Compound	Space group	System	Theory	Remark	Electron effective mass [m_e]
Al2IBr	C2/m	-	rev-vdW-DF2	-	0.51
NaAgTa$_{2}$N$_{4}$	P1	-	r2SCAN meta-GGA	-	0.59
N	P6$_{3}$/mmc	under 0.5 GPa pressure	HSE06+D3	-	1.46
Zr4N2O5	I4cm	-	DFT (PBEsol)	-	0.81
Ga2CuAgO4	P-6m2	-	DFT-LDA	-	0.42
Li$_{3}$NbS$_{2}$Se$_{2}$	Cmm2	-	DFT (PBEsol)	-	1.70
BaBi$_{2}$HfO$_{6}$	R3	-	mBJ	-	1.01
CH$_{7}$N$_{7}$O$_{4}$	Pc	-	r²SCAN+D4	doubtful	6.59
BiSCl	Pnma	on the lattice of BiSBr	r²SCAN+D3(BJ)	-	0.75
MgSn$_{2}$Cl$_{6}$	C2/m	-	r²SCAN+rVV10	-	0.62
LaLuSc2Se6	P3m1	-4.5% uniaxial strain along [1-100], other dimensions held	DFT (PBEsol)	doubtful	0.39
Cd$_{3}$Zn$_{2}$Se$_{3}$TeS	Cm	-	GLLB-SC	-	0.10